Calculated properties

DFT (PBEsol) gives Ge2Si4C [Cm] (remark: doubtful: it includes the strain energy of another functional's geometry) an E_f of 0.20 eV atom⁻¹.
DFT (LDA) gives F6HfZn [Fm-3m] (remark: doubtful) an orientationally averaged effective hole mass (harmonic average) of 1.148 m0.
DFT (PBE) predicts that L10 AuCu [P4/mmm] (+1% biaxial strain in the (001) plane) (remark: without LO-TO splitting) has a top zone-centre optical mode of 183 cm-1.
DFT (PBEsol) gives Mg8S7Se [P3m1] a mean atomic volume of 23.0 Å^3/atom.
DFT (PBE) predicts that wurtzite AlN ((10-10) biaxial strain, ε = -0.5%) has a lowest optical phonon frequency at Γ (imaginary shown as negative) of 236.9 cm-1 and a direction-averaged optical dielectric constant of 4.528. In experiments on unstrained AlN (P63mc), the electronic permittivity is 4.6.
PBE+D3(BJ) gives MoSe4W [P-3m1] ((0001) biaxial strain, ε = +0.5%) a mean atomic volume of 19.9 Å^3/atom.
DFT (r2SCAN) predicts that wurtzite AlSb has a calculated E_g (direct) of 1.380 eV. Measurements on AlSb (F-43m) find a smallest direct gap of 2.22 eV (300 K).
DFT (r2SCAN) predicts that O4SiTi [F-43m] has a mean atomic volume of 20.5 Å^3/atom.